Compound; Space group; Case; Method; Computed direct band gap [eV]
Cd₃Hg₂S₄Se; I-4m2; (100) surface, film 6.3 angstroms in thickness; HSE06; 1.830
Pt3TeS2Se3; Cm; sheet, 1 layer; LDA; 1.251